Compound, Symmetry, System, Method, Result
gallium antimonide, Pmmn, cell parameters taken from AlSb, DFT-PBEsol, DOS within ~0.4 eV of EF 0.480 states/eV per atom
InAlPSb, Pmm2, -, PBEsol+D3(BJ), minimum optical phonon frequency ω_min at the Γ point (imaginary modes negative) 58.93 cm-1